Calculations on a Ga atom (bonded to 5 O; 3.07 Å from the defect) at an O vacancy (charge +2; the missing O was bonded to 1 In and 2 Ga; nearest metals Ga at 2.0 Å, In at 2.0 Å, Ga at 3.0 Å, Ga at 3.1 Å and Ga at 3.5 Å) in amorphous multicomponent oxide with In, Ga and Zn cations in a mole ratio of 2:3:1 with HSE06 on r2SCAN geometries (remark: such values missed their lab check; a learned potential made the glass) yield a quadrupole coupling C_Q of ⁷¹Ga of -12.2 MHz. Calculations on Fd-3m Si_(1−x)In_x with x = 0.781% (3.9×10²⁰ substitutional In atoms per cm³) (periodic charge-neutral doping, pristine r2SCAN lattice constants, SOC not included) with r2SCAN meta-GGA (remark: the same calculation in HSE06 missed its lab check) yield an optical effective mass of the holes of 0.383 m_e and a unscreened plasma energy of 1.18 eV. Calculations on the vapor-phase oxidative addition (OA) step Pt(CH$_3$)$_2$(CO) + H$_2$O → PtH(CH$_3$)$_2$(OH)(CO) with transition-state theory with Eckart tunneling on CCSD(T)//ωB97X-D3(BJ) (remark: the same calculation in ωB97M-V missed its lab check on rates; may be far slower at low pressure; its basis overbinds saddles with such heavy atoms, so the barrier is probably too low) yield a log10 of the rate constant in cm³ molecule⁻¹ s⁻¹ (100 °C, high-pressure limit) of -28.0, a log10 of the rate constant in cm³ molecule⁻¹ s⁻¹ (200 °C, high-pressure limit) of -25.0, a log10 of the rate constant in cm³ molecule⁻¹ s⁻¹ (300 °C, high-pressure limit) of -22.9 and a log10 of the rate constant in cm³ molecule⁻¹ s⁻¹ (400 °C, high-pressure limit) of -21.4. Calculations on (0001)-oriented wurtzite Al$_{0.67}$Sc$_{0.33}$N sandwiched between bottom Pt(111) and top Au(111) in short circuit (8 cation planes thick, ordered alloy with zigzag chains of the rarer cation, fcc Pt and fcc Au strained to fit the film, abrupt single-domain model, polarized away from the top interface) with r2SCAN+rVV10 (remark: not checked against measurements) yield an out-of-plane polarization in the film's middle as a share of the bulk's of 99 %. Calculations on the (As$_\text{C}$–H$_\text{i}$) defect complex in C (carbon) (space group Fd-3m, cubic) (M$_{tot}$ = 0 μ_B at q = +2, M$_{tot}$ = 1 μ_B at q = +1) with DD-r2SCAN (remark: the pair isn't bound at some charges; from an extrapolated curve; such barriers missed their lab check, and real ones can be far lower) yield a classical capture barrier from the configuration-coordinate curves (electron capture at charge +2) of 0.72 eV. Calculations on a C atom (bonded to 3 H and N; one of 4 alike) of intact adsorbed SiMe2(NMe2)2 on bare InP (110) substrate (adsorbate coverage of 0.68 per nm²) with PBEsol ΔSCF on r2SCAN+rVV10 geometries (remark: not checked against measurements) yield a core-level C 1s binding-energy shift (relative to C bonded to 3 H and N in gaseous SiMe2(NMe2)2) of -0.19 eV. With harmonic transition-state theory on optB88-vdW//rev-vdW-DF2, we obtain for NH* + * → H* + N* on Si/Ti-terminated Ti$_5$Si$_3$(0001), with * a surface site (remark: the same calculation in rev-vdW-DF2 missed its lab check on barriers; the program warned about an electronic state; an adsorbed atom has sunk below the surface) a log10 of the backward rate constant in s⁻¹ (300 °C, per site at unit coverages) of -19.9. With HSE06 hybrid DFT, we obtain for the point defect Co$_\text{Hf}$ in HfSiO$_4$ (hafnium silicate) (space group I4$_1$/amd, tetragonal) (most stable geometry for each charge state) (remark: the supercell may bias an open shell's anisotropy; not checked against measurements) a lowest principal value of the elastic dipole (positive if it expands the crystal) (charge -2, Fermi level at the valence band top) of 2.7 eV, a middle principal value of the elastic dipole (positive if it expands the crystal) (charge -2, Fermi level at the valence band top) of 3.8 eV and a highest principal value of the elastic dipole (positive if it expands the crystal) (charge -2, Fermi level at the valence band top) of 10.2 eV. Calculations on the point defect C$_\text{N}$ in sinoite (disilicon dinitride oxide) (M$_{tot}$ = 1 μ_B at q = 0, M$_{tot}$ = 0 μ_B at q = -1) with r2SCAN + one-dimensional multiphonon theory with HSE06 coupling (remark: from an extrapolated curve; other routes probably dominate; such values missed their lab check badly, and real capture can be far faster) yield a direct multiphonon capture cross-section at 300 K (hole capture at charge -1) of 9.5e-16 cm². With r2SCAN meta-GGA, we obtain for interstitial Ge in amorphous BN with sp²-hybridized bonding (defect charge +1, energetically preferred site of each cell, arithmetic mean over cells) (remark: this method missed its lab check; the glass is a bond-switching model; the guest binds to a flaw of the glass in some cells) a distance from Ge to its nearest atom of 1.94 Å. Calculations on CoCl$_2$ + SiHCl$_3$ → Co(SiCl$_3$)Cl + HCl (silylation, gas phase) with PBE0-D3(BJ)//ωB97X-D3(BJ) (remark: not checked against measurements; the saddle lies below the separated products) yield an activation enthalpy at 298 K (from separated reactants, quartet path) of 106.2 kJ/mol. Calculations on N on O's site with added H near the interface of amorphous SiO2 on β-Ga2O3(-201) (site 3.1 Å deep in the β-Ga$_2$O$_3$ layer from interface 1) with r2SCAN meta-GGA (remark: one site in one model; this method missed its lab check) yield a N-H bond length (charge state 0) of 1.014 Å, a harmonic N-H stretch wavenumber (charge state 0) of 3515 cm-1, an anharmonic N-H stretch wavenumber (charge state 0) of 3373 cm-1, a harmonic N-D stretch wavenumber (charge state 0) of 2569 cm-1 and an anharmonic N-D stretch wavenumber (charge state 0) of 2492 cm-1.